Computed values

At the DFT (PBEsol) level, AgScI4 (I-4) (at 3 GPa) shows a static relative permittivity of 7.2.